{"formula": "CaMn2Te3", "sg": "P-3m1", "case": "neutral Ca vacancy, 24-atom cell, from the pure elements", "xc": "PBE", "remark": "not the ground state; doubtful: it includes the strain energy of another functional's geometry", "defect formation energy [eV]": 2.4}
{"formula": "HfOS", "sg": "P213", "case": "neutral Hf vacancy defect, 24-atom host supercell, chemical potentials taken from the elemental phases", "xc": "revPBE", "remark": "doubtful: it includes the strain energy of another functional's geometry", "defect formation energy [eV]": 11.5}
{"formula": "C", "sg": "Fd-3m", "case": "neutral lattice vacancy, 32-atom host supercell, chemical potentials taken from the elemental phases", "xc": "PET-OMat-S (machine-learned potential)", "defect formation energy [eV]": 5.3, "experimental value": "C (graphite, P63/mmc): vacancy formation energy = 7 eV"}
{"formula": "SnGeSe4", "sg": "P2/m", "case": "neutral Se-on-Ge antisite defect, +1.5% biaxial strain in the (100) plane (hexagonal {0001}), 24-atom supercell, referenced to the pure elements", "xc": "PET-OMat-S (machine-learned potential)", "remark": "doubtful: it includes the strain energy of another functional's geometry", "defect formation energy [eV]": 0.8}
{"formula": "Sc3InN4", "sg": "Cmmm", "case": "neutral N vacancy defect (next to 1 In and 5 Sc), 32-atom host supercell, chemical potentials taken from the elemental phases", "xc": "r²SCAN", "remark": "doubtful: it includes the strain energy of another functional's geometry", "defect formation energy [eV]": 3.7}
{"formula": "TaNb2CN2", "sg": "Immm", "case": "neutral Nb vacancy, 30-atom cell, from the pure elements", "xc": "PET-OMat-S (machine-learned potential)", "defect formation energy [eV]": 1.0}
{"formula": "Zn5SSe4", "sg": "Cm", "case": "neutral Zn self-interstitial, 30-atom host supercell, chemical potentials taken from the elemental phases", "xc": "SevenNet-0 (machine-learned potential)", "defect formation energy [eV]": 1.8}
{"formula": "CsVBr3", "sg": "P63/mmc", "case": "neutral Br vacancy, 30-atom cell, from the pure elements", "xc": "MACE-MPA-0 (machine-learned potential)", "remark": "not the ground state", "defect formation energy [eV]": 3.2}
{"formula": "A15 Mo3Ga", "case": "neutral Mo vacancy defect, Mo-rich case, periodic cell with 32 atoms", "xc": "PBE", "defect formation energy [eV]": 2.9}
{"formula": "TiS2", "sg": "I41/amd", "case": "neutral S interstitial, 24-atom cell, S-rich", "xc": "PET-OMat-S+D3(BJ) (machine-learned potential)", "defect formation energy [eV]": 1.2}
{"formula": "TaNbO5", "sg": "Pm", "case": "neutral Nb vacancy defect, 28-atom host supercell, chemical potentials taken from the elemental phases", "xc": "PBE", "remark": "doubtful: it includes the strain energy of another functional's geometry", "defect formation energy [eV]": 14.6}
{"formula": "HfGeO4", "sg": "I41/a", "case": "neutral Ge-on-Hf antisite defect, 24-atom host supercell, chemical potentials taken from the elemental phases", "xc": "MACE-MPA-0 (machine-learned potential)", "defect formation energy [eV]": 8.2}